Computed values

[DFT-LDA] KLaTi2O6 in #121, (100) surface, 8.3 Å thin film: conduction band minimum below the vacuum level = 4.10 eV